Within GGA-PBEsol, CrMnSTe [P3m1] is found to have a lattice constant a of 3.572 Å, a lattice constant c of 6.189 Å, a density of 6.473 g/cm³ and a mean distance to the nearest neighbour of 2.497 Å.
A nanosheet of Sc$_{2}$Se$_{2}$Te (in the Ga$_{2}$Se$_{2}$Te lattice) was studied in HSE06 hybrid DFT, where its calculated smallest direct gap equals 2.036 eV.
Within PBE+U, FeAg$_{5}$F$_{8}$ [R$\bar{3}$m] is found to have an energy of formation of -1.61 eV per atom.
Within GGA-PBEsol, zinc-blende indium mononitride is found to have a shear modulus (Hill average) of 52.75 GPa, a Young's modulus (Hill average) of 140.0 GPa, an elastic constant C11 of 171.9 GPa, an elastic constant C12 of 116.0 GPa, an elastic constant C44 of 80.59 GPa and a Poisson's ratio (Hill average) of 0.327.
Cu$_{2}$Zn$_{3}$O$_{4}$Cl$_{2}$ [I4/mmm] was studied in DFT-LDA, where its calculated band gap equals 0.00 eV.
TiPtRu$_{3}$Si$_{5}$ [P4mm] was studied in r2SCAN meta-GGA (remark: doubtful), where its density of states within about 0.2 eV of the Fermi level equals 0.238 states/eV per atom.
Within GFN1-xTB (tight binding), GeSi5 [I-4m2] (-1% biaxial strain in the (110) plane) is found to have a lowest optical phonon at the zone centre (negative if imaginary) of 94.24 cm⁻¹.
AgI [F-43m] was studied in GGA-PBEsol, where its density equals 5.819 g/cm³, its mean distance to the nearest neighbour equals 2.792 Å, its lattice constant a equals 6.447 Å and its mean distance from the Ag site to its 4 nearest neighbours equals 2.792 Å. In experiments on it, the density is 5.69 g/cm³ (miersite, cubic, 298 K, X-ray cell volume) and a = 6.473 Å (sphalerite, 298 K).
Within r2SCAN meta-GGA, MnRb$_{2}$O$_{3}$ [Cmce] is found to have a largest spin moment on one atom of 2.830 μB.
TlCo$_{3}$N [Pm$\bar{3}$m] (FM ordering) was studied in GGA-PBE, where its lattice constant a equals 3.880 Å, its density equals 11.23 g/cm³ and its mean distance to the nearest neighbour equals 2.101 Å.
Within SevenNet-0 (machine-learned potential), willemite-II trisilicon tetranitride (under uniaxial strain of +1% in the [001] direction) is found to have an energy relative to the unstrained cell of 0.700 meV/atom and a uniaxial stress, positive in tension of 2.315 GPa.
Within GGA-PBEsol, ordered Mg$_{0.5}$Cd$_{0.5}$S$_{0.25}$Te$_{0.75}$ [Pmm2] is found to have a hole mass (harmonic mean over directions) of 0.538 m_e.
Within GGA-PBEsol, Al$_{10}$Cu$_{2}$Co$_{2}$Ir [P4mm] (under biaxial strain of +3% in the (001) plane) is found to have a volume of 16.3 Å³ per atom.
V$_{3}$MnLi$_{2}$O$_{8}$ [R3m] was studied in GGA-PBEsol, where its volume equals 9.9 Å³ per atom.
Within PBE+D3(BJ), ordered Sn$_{0.5}$Ge$_{0.5}$Se$_{2}$ [P$\bar{3}$m1] is found to have a lattice constant a of 3.731 Å, a lattice constant c of 11.82 Å, a density of 5.909 g/cm³ and a mean distance to the nearest neighbour of 2.657 Å.
ordered CdS$_{0.25}$Se$_{0.25}$Te$_{0.5}$ [Pm] (under biaxial strain of +3% in the (001) plane) was studied in PET-OMat-S (machine-learned potential), where its energy relative to the unstrained cell equals 10.91 meV/atom and its mean in-plane stress, positive in tension equals 1.798 GPa.
Within PW91, PbSnGeSi [Pmm2] (under biaxial strain of -1.5% in the (001) plane) is found to have a density of states within about 0.4 eV of the Fermi level of 0.094 states/eV per atom.
In$_{3}$PdNi$_{2}$ [Cmmm] was studied in r2SCAN meta-GGA, where its volume equals 18.2 Å³ per atom.
Within PBE0@PBE, a nanosheet of tungsten(IV) selenide is found to have an electron affinity of 2.82 eV.
Within GGA-PBEsol, AlY$_{2}$N$_{3}$ [P6$_{3}$mc] (in the In$_{2}$AlN$_{3}$ lattice) is found to have a shear modulus (Hill average) of 14.37 GPa, a Young's modulus (Hill average) of 42.06 GPa, an elastic constant C11 of 226.3 GPa, an elastic constant C12 of 163.7 GPa and an elastic constant C13 of 173.1 GPa.
W$_{2}$CsC$_{6}$ [Fd$\bar{3}$m] was studied in GGA-PBE (remark: doubtful: the average over energy may be far from the value at the Fermi level itself, and can even change the other way), where its density of states within about 0.4 eV of the Fermi level equals 0.276 states/eV per atom.
Within MACE-MPA-0 (machine-learned potential), sigma-AlTa$_{2}$ [P4$_{2}$/mnm] is found to have a volume of 17.2 Å³ per atom.
FeCuP [P$\bar{6}$2m] was studied in GGA-PBE, where its density equals 6.938 g/cm³, its mean distance to the nearest neighbour equals 2.304 Å, its lattice constant a equals 6.003 Å, its lattice constant c equals 3.460 Å and its mean distance from the Fe site to its 11 nearest neighbours equals 2.612 Å.
Within vdW-DF-cx, a nanosheet of GaSBr (isotropic in-plane strain of +1%) is found to have an ionization potential of 6.33 eV.
InMgS$_{2}$I [P2/m] was studied in HSE06@PBE, where its calculated smallest direct gap equals 2.177 eV.
A nanosheet of Sb$_{2}$Se$_{2}$Te was studied in DFT-LDA (remark: doubtful), where its ionization potential equals 5.21 eV.
ordered Hf$_{0.5}$Zr$_{0.5}$NbN$_{2}$ [Pmm2] (ε$_{biax}$ = +2% in the (001) plane, all other strains zero) was studied in r2SCAN meta-GGA, where its mean distance to the nearest neighbour equals 2.255 Å, its shortest distance from Nb to its first shell of neighbours equals 2.262 Å and its longest distance from Nb to its first shell of neighbours equals 2.279 Å.
Within PET-OMAD-S+D3(BJ) (machine-learned potential), 2H-stannic sulfide is found to have a shear modulus (Hill average) of 25.97 GPa, a Young's modulus (Hill average) of 65.15 GPa and an energy relative to the Fd-3m structure of -6.75 meV/atom.
Within vdW-DF-cx, delta-Al$_{3}$Pd$_{2}$ is found to have a density of states within about 0.2 eV of the Fermi level of 0.236 states/eV per atom.
SiIn [Fm$\bar{3}$m] was studied in GGA-PBE (remark: doubtful: it includes the strain energy of another functional's geometry), where its energy relative to the I-4m2 structure equals 1.28 meV/atom.
Within GGA-PBE, Ni$_{3}$Pt$_{3}$Fe$_{2}$ [C2/m] is found to have a lattice constant a of 17.40 Å, a lattice constant b of 2.696 Å, a lattice constant c of 4.502 Å, a density of 13.78 g/cm³, a mean distance to the nearest neighbour of 2.572 Å and a β of the conventional cell of 95.12 °.
Within GGA-PBE, Co$_{3}$RhSi$_{4}$ [R3] (under biaxial strain of +2.4% in the (0001) plane) is found to have a lattice constant a of 6.522 Å, a lattice constant c of 7.724 Å, a density of 6.864 g/cm³, a mean distance to the nearest neighbour of 2.342 Å, a shortest distance from Rh to its first shell of neighbours of 2.390 Å and a longest distance from Rh to its first shell of neighbours of 2.830 Å.